Computed values

At the RPBE level, O at a vacancy of Pt near Pt on Al's site in Pt-Al compound PtAl (P213) (remark: not checked against measurements) shows a formation energy relative to that of off-center O on Al's site of -1.07 eV.
According to DFT (PBEsol), O at a vacancy of Ni near Ni on Al's site in NiAl (nickel monoaluminide) (Pm-3m) (remark: not checked against measurements) has a formation energy relative to that of off-center O on Al's site of -1.39 eV.